With r2SCAN, we obtain for the (001) surface of VPd2 in Pnma a surface energy per unit area of 1.97 J m⁻².